Computed values

DFT-HSE06 run on MgZn4S3Te2 (space group Cm) finished: D_calc = 4.425 g/cm³, mean NN distance = 2.421 Å, unit-cell parameter a = 13.50 Å, b-axis length = 4.086 Å, unit cell dimension c = 9.994 Å, lattice parameter β (conventional cell) = 119.8 degrees
DFT-r2SCAN run on CsCa2TaO5 (space group Immm) finished: D_calc = 5.814 g/cm³, mean NN distance = 2.187 Å, unit-cell parameter a = 4.032 Å, b-axis length = 6.227 Å, unit cell dimension c = 10.78 Å, average distance from the Cs site to its 10 nearest neighbors = 3.086 Å
DFT-r2SCAN run on Ag2CaCl4 (space group C2/m) finished: D_calc = 3.639 g/cm³, mean NN distance = 2.559 Å, unit-cell parameter a = 12.12 Å, b-axis length = 4.198 Å, unit cell dimension c = 7.343 Å, lattice parameter β (conventional cell) = 103.7 degrees
DFT-r2SCAN run on stannite Ag2CdGeSe4 finished: D_calc = 5.623 g/cm³, mean NN distance = 2.487 Å, unit-cell parameter a = 5.898 Å, unit cell dimension c = 12.17 Å, average distance from the Ge site to its 4 nearest neighbors = 2.388 Å
rVV10 run on Hf2SnSe4Te2 (space group C2/m) finished: D_calc = 6.753 g/cm³, mean NN distance = 2.747 Å, unit-cell parameter a = 14.62 Å, b-axis length = 3.860 Å, unit cell dimension c = 9.373 Å, lattice parameter β (conventional cell) = 103.4 degrees
DFT-r2SCAN run on MgZrPdGa (space group F-43m) finished: D_calc = 6.876 g/cm³, mean NN distance = 2.839 Å, unit-cell parameter a = 6.556 Å, average distance from the Ga site to its 8 nearest neighbors = 2.839 Å
DFT-r2SCAN run on ScTi5W2Zn4 (space group I4/mmm) finished: D_calc = 7.804 g/cm³, mean NN distance = 2.733 Å, unit-cell parameter a = 4.539 Å, unit cell dimension c = 18.87 Å, average distance from Ti to its 8 nearest neighbors = 2.747 Å, average distance from Sc to its 8 nearest neighbors = 2.835 Å
DFT-r2SCAN run on GaAl3BAs5 (space group R3m) finished: D_calc = 4.216 g/cm³, mean NN distance = 2.340 Å, unit-cell parameter a = 3.900 Å, unit cell dimension c = 48.09 Å, average distance from the Ga site to its 4 nearest neighbors = 2.422 Å
DFT-r2SCAN run on GaAlN2 (space group C2/m) finished: D_calc = 4.960 g/cm³, mean NN distance = 1.901 Å, unit-cell parameter a = 10.51 Å, b-axis length = 3.300 Å, unit cell dimension c = 5.718 Å, lattice parameter β (conventional cell) = 122.6 degrees
DFT-r2SCAN run on HfMo2N2 (space group Immm) finished: D_calc = 11.07 g/cm³, mean NN distance = 2.184 Å, unit-cell parameter a = 3.022 Å, b-axis length = 4.330 Å, unit cell dimension c = 9.137 Å, average distance from the Mo site to its 4 nearest neighbors = 2.181 Å
DFT-r2SCAN run on HfTi5W2Zn4 (space group I4/mmm) finished: D_calc = 9.037 g/cm³, mean NN distance = 2.732 Å, unit-cell parameter a = 4.524 Å, unit cell dimension c = 18.80 Å, average distance from the Hf site to its 8 nearest neighbors = 2.807 Å
DFT-r2SCAN run on BaCaCdO3 (space group Cmcm) finished: D_calc = 5.310 g/cm³, unit-cell parameter a = 3.748 Å, unit cell dimension c = 8.919 Å, mean first-shell distance ⟨R⟩ for the O site = 2.355 Å
DFT-HSE06 run on K2PtSb2 (space group Cmcm) finished: D_calc = 5.130 g/cm³, mean NN distance = 2.974 Å, unit-cell parameter a = 7.075 Å, b-axis length = 14.39 Å, unit cell dimension c = 6.572 Å, average distance from the Sb site to its 3 nearest neighbors = 2.709 Å
DFT-HSE06 run on InAlGa2Sb4 (space group Amm2) finished: D_calc = 5.225 g/cm³, mean NN distance = 2.683 Å, unit-cell parameter a = 4.419 Å, b-axis length = 8.834 Å, unit cell dimension c = 12.51 Å, average distance from the Sb site to its 4 nearest neighbors = 2.707 Å
DFT-r2SCAN run on Ge2C3 (space group I-4m2) finished: D_calc = 5.670 g/cm³, mean NN distance = 1.889 Å, unit-cell parameter a = 3.089 Å, unit cell dimension c = 22.25 Å, average distance from the Ge site to its 4 nearest neighbors = 1.940 Å
DFT-r2SCAN run on Ba2SrY4O9 (space group R3) finished: D_calc = 5.331 g/cm³, mean NN distance = 2.297 Å, unit-cell parameter a = 6.043 Å, unit cell dimension c = 25.47 Å, average distance from Sr to its 3 nearest neighbors = 2.505 Å, average distance from Ba to its 3 nearest neighbors = 2.648 Å